First-principles data

Task: estimate the r2SCAN+U result for PtCu2Y2Ra3O10 (C2/m).
Answer: average Bader charge of Ra 1.61 e, average Bader charge of Y 2.20 e, average Bader charge of Cu 1.05 e, average Bader charge of Pt 1.45 e and average Bader charge of O -1.28 e

Q: What does r2SCAN+rVV10 give for CrBi2Tl3Se6 (C2/m)?
A: The average Bader charge of Tl is 0.54 e, the average Bader charge of Bi is 1.13 e, the average Bader charge of Cr is 1.28 e and the average Bader charge of Se is -0.86 e.

Q: What does DFT-r2SCAN give for VTi3N (Pm-3m)?
A: The average Bader charge of Ti is 0.99 e, the average Bader charge of V is -0.93 e and the average Bader charge of N is -2.05 e.

Q: What does r2SCAN+rVV10 give for SnLa4SeS2 (P2/m)?
A: The average Bader charge of La is 1.56 e, the average Bader charge of Sn is -1.74 e, the average Bader charge of Se is -1.45 e and the average Bader charge of S is -1.53 e.

Q: What does r2SCAN+rVV10 give for CaFr2Te2 (Ibam)?
A: The average Bader charge of Fr is 0.76 e, the average Bader charge of Ca is 1.42 e and the average Bader charge of Te is -1.47 e.

Q: What does DFT-r2SCAN give for Pt12Mn3Ti (P4/mmm)?
A: The average Bader charge of Ti is 1.70 e, the average Bader charge of Mn is 1.12 e and the average Bader charge of Pt is -0.42 e.

Task: estimate the DFT-r2SCAN result for hexagonal perovskite MgRbH3.
Answer: average Bader charge of Rb 0.78 e, average Bader charge of Mg 1.65 e and average Bader charge of H -0.81 e

Task: estimate the r2SCAN+rVV10 result for C10H10Fe2O6Se2Sn (P-1).
Answer: average Bader charge of Fe 0.72 e, average Bader charge of Sn 1.62 e, average Bader charge of H 0.05 e, average Bader charge of C 0.38 e, average Bader charge of O -1.20 e and average Bader charge of Se -0.07 e

Task: estimate the r2SCAN+rVV10 result for AlYSe3 (Pm).
Answer: average Bader charge of Y 1.94 e, average Bader charge of Al 2.23 e and average Bader charge of Se -1.39 e

Task: estimate the DFT-r2SCAN result for ZnSrSi (P6_3/mmc).
Answer: average Bader charge of Sr 1.39 e, average Bader charge of Zn -0.21 e and average Bader charge of Si -1.18 e

Q: What does DFT-r2SCAN give for Ba6H8S (R-3)?
A: The average Bader charge of Ba is 1.33 e, the average Bader charge of H is -0.80 e and the average Bader charge of S is -1.48 e.

Q: What does DFT-r2SCAN give for Sc3Mg4Ag (P4/mmm)?
A: The average Bader charge of Sc is 0.85 e, the average Bader charge of Mg is -0.10 e and the average Bader charge of Ag is -2.15 e.

Q: What does DFT-r2SCAN give for IrNi4Ti (C2/m)?
A: The average Bader charge of Ti is 1.47 e, the average Bader charge of Ni is -0.17 e and the average Bader charge of Ir is -0.80 e.

Task: estimate the DFT-r2SCAN result for SnPt2BaSb (P4/nmm).
Answer: average Bader charge of Ba 1.30 e, average Bader charge of Pt -1.08 e, average Bader charge of Sn 0.51 e and average Bader charge of Sb 0.33 e

Q: What does DFT-r2SCAN give for MnFe5Co6 (Immm)?
A: The average Bader charge of Mn is 0.46 e, the average Bader charge of Fe is 0.27 e and the average Bader charge of Co is -0.30 e.

Task: estimate the r2SCAN+rVV10 result for Gd2CaPo4 (P2/m).
Answer: average Bader charge of Ca 1.44 e, average Bader charge of Gd 1.68 e and average Bader charge of Po -1.20 e

Task: estimate the DFT-r2SCAN result for Pd4SiP (Pnma).
Answer: average Bader charge of Pd -0.18 e, average Bader charge of Si 0.80 e and average Bader charge of P -0.07 e

Q: What does DFT-r2SCAN give for SrRh4P2 (P42/mnm)?
A: The average Bader charge of Sr is 1.35 e, the average Bader charge of Rh is -0.17 e and the average Bader charge of P is -0.33 e.

Q: What does DFT-r2SCAN give for SrPd2Pt (R-3m)?
A: The average Bader charge of Sr is 1.38 e, the average Bader charge of Pd is -0.38 e and the average Bader charge of Pt is -0.63 e.

Q: What does DFT-r2SCAN give for Na4BeH6 (Cc)?
A: The average Bader charge of Na is 0.84 e, the average Bader charge of Be is 1.61 e and the average Bader charge of H is -0.83 e.

Q: What does DFT-r2SCAN give for Li6TeO6 (R-3)?
A: The average Bader charge of Li is 0.90 e, the average Bader charge of Te is 3.41 e and the average Bader charge of O is -1.46 e.

Q: What does DFT-r2SCAN give for Au5Ag6Mg (C2/m)?
A: The average Bader charge of Mg is 1.62 e, the average Bader charge of Ag is 0.04 e and the average Bader charge of Au is -0.37 e.

Task: estimate the DFT-r2SCAN result for Pt5Ni (P-62m).
Answer: average Bader charge of Ni 0.55 e and average Bader charge of Pt -0.11 e

Task: estimate the DFT-r2SCAN result for Ga2ZnPt4Fe (P4/mmm).
Answer: average Bader charge of Fe 0.87 e, average Bader charge of Pt -0.80 e, average Bader charge of Zn 0.69 e and average Bader charge of Ga 0.83 e